hybrid DFT (HSE06) predicts that oxygen vacancy with incorporated fluorine near the interface between amorphous Al2O3 and the amorphous In3GaZn2O8 beneath it (0.6 angstroms inside the In3GaZn2O8 (amorphous) from interface 2) (remark: one site in one model; shallow levels aren't counted) has a stable charge across the gap of amorphous In3GaZn2O8 of 1 e.